Calculated properties

Er2LuHg6 (P-3m1, #164) by r²SCAN -> average volume per atom 23.4 Å³ per atom
PdSiS (P213, #198) by r²SCAN -> average volume per atom 16.4 Å³ per atom